Calculated properties

At the GGA-PBEsol level, Ag4CsK3O4 (#44) shows an average bond length from K to its 4 closest atoms of 2.767 angstrom.